crystal; space group; case; method; result
Al4P2S3; -; (11-20)-cut slab, ca. 8 Å thick, in the ordered crystal's own setting, outermost S sites occupied by Te; r2SCAN+D3(BJ); electronic density of states near the Fermi level (within about 0.2 eV) 0.385 states/eV per atom
orthorhombic W3Mo; Immm; -; DFT-PBE; "electronic density of states near the Fermi level (within about 0.2 eV) 0.497 states/eV per atom; mean carrier speed at the Fermi energy 7.257 10⁵ m/s"